r²SCAN with a full core hole gives an O atom (neighbours Ga at 1.84 Å (which has 4 O), In at 2.12 Å (5 O), In at 2.13 Å (6 O)) in low-density amorphous InGaZnO₄ (4.75 g/cm³) (quenched sample no. 3, free of defects, convolved with a 1 eV broadening function, energies calibrated on the observed peak of ZnO) (remark: such values missed their lab check; a learned potential made the glass) an oxygen K-edge photoabsorption onset (defined by σ reaching 0.25 Mb) of 532.07 eV, a centre of gravity of the oxygen K-edge X-ray absorption spectrum over 528–548 eV of 538.26 eV, an O K-edge XANES peak energy (peak 1 of 2) of 533.8 eV and an absorption peak position E_peak at the O K edge (peak 2 of 2) of 538.0 eV.
LAK with a full core hole on r²SCAN geometries predicts that an O atom (neighbours Zn at 1.83 Å (which has 3 O), Ga at 1.85 Å (4 O), Zn at 1.95 Å (5 O); 3.48 Å from the defect) at an O vacancy (charge +2; the missing O was bonded to 1 Ga and 2 Zn; nearest metals Zn at 2.4 Å, Zn at 2.5 Å, Ga at 3.0 Å, Zn at 3.6 Å and Zn at 3.6 Å) in amorphous In-Ga-Zn-O (In:Ga:Zn = 1:1:2) (spectral broadening 1 eV, measured ZnO peak used as the energy calibration standard) (remark: such values missed their lab check; a learned potential made the glass) has an oxygen K-edge photoabsorption onset (defined by σ reaching 0.25 Mb) of 531.74 eV, a centre of gravity of the oxygen K-edge X-ray absorption spectrum over 528–548 eV of 538.82 eV, an O K-edge XANES peak energy (peak 1 of 4) of 534.3 eV, an absorption peak position E_peak at the O K edge (peak 2 of 4) of 535.8 eV, an O K-edge photoabsorption peak location (no. 3 of 4) of 545.1 eV and a location of the 4th of 4 maxima in the O K-edge absorption cross-section of 547.3 eV.
r²SCAN with half a core hole predicts that an O atom (neighbours Zn at 1.91 Å (which has 3 O), Ga at 1.93 Å (4 O), Zn at 1.99 Å (4 O), Zn at 2.17 Å (4 O); 2.67 Å from the defect) at an O vacancy (charge 0; the missing O was bonded to 1 Ga and 3 Zn; nearest metals Zn at 1.5 Å, Ga at 1.5 Å, Zn at 2.0 Å, Zn at 2.3 Å and Zn at 3.4 Å) in amorphous In-Ga-Zn-O (In:Ga:Zn = 1:3:6) (spectral broadening 1 eV, measured ZnO peak used as the energy calibration standard) (remark: such values missed their lab check; a learned potential made the glass) has an oxygen K-edge photoabsorption onset (defined by σ reaching 0.25 Mb) of 531.94 eV, a centre of gravity of the oxygen K-edge X-ray absorption spectrum over 528–548 eV of 538.86 eV, an O K-edge XANES peak energy (peak 1 of 5) of 533.3 eV, an absorption peak position E_peak at the O K edge (peak 2 of 5) of 535.5 eV, an O K-edge photoabsorption peak location (no. 3 of 5) of 536.9 eV and a location of the 4th of 5 maxima in the O K-edge absorption cross-section of 538.7 eV.
LAK with a full core hole on r²SCAN geometries gives the mean spectrum of 8 random O atoms in amorphous In-Ga-Zn oxide (In:Ga:Zn = 10:1:1) (defect-free, quenched sample 1, 1 eV broadening, energy scale calibrated to ZnO's measured peak) (remark: such values missed their lab check; a learned potential made the glass) an oxygen K-edge photoabsorption onset (defined by σ reaching 0.25 Mb) of 531.41 eV, a centre of gravity of the oxygen K-edge X-ray absorption spectrum over 528–548 eV of 538.26 eV, an O K-edge XANES peak energy (peak 1 of 2) of 533.3 eV and an absorption peak position E_peak at the O K edge (peak 2 of 2) of 538.2 eV.